| compound | space group | case | theory | remark | result |
|---|---|---|---|---|---|
| Se7 Ta2 Te1 W2 | P1 | ε_[001] = +0.8%, uniaxial | r2SCAN+D3(BJ) | doubtful: the cells may differ in a second way, such as a distortion that only some of them made, so their differences needn't come from the stated change | average Poisson strain 0.016 % |
| M'-yttrium tantalate | - | (100)-plane biaxial strain: +1.5% | MACE-MPA-0 (machine-learned potential) | - | strain energy 3.808 meV atom⁻¹; avg. in-plane stress (+ = tension) 3.038 GPa |